At the PBE+D3(BJ) level, W2Mo2Se6TeS (space group P3m1, No. 156) shows a density of 8.261 g/cm³, a mean distance to the nearest neighbour of 2.528 Å, a lattice constant a of 3.287 Å, a lattice constant c of 25.62 Å, a mean distance from Te to its 3 nearest neighbours of 2.696 Å and a mean distance from S to its 3 nearest neighbours of 2.424 Å.
At the DFT (PBEsol) level, BaSr2Pt3Sb3 (space group R32) shows a density of 8.600 g/cm³, a mean distance to the nearest neighbour of 2.892 Å, a lattice constant a of 7.829 Å, a lattice constant c of 13.79 Å, a mean distance from Ba to its 12 nearest neighbours of 3.479 Å and a mean distance from Sr to its 12 nearest neighbours of 3.476 Å.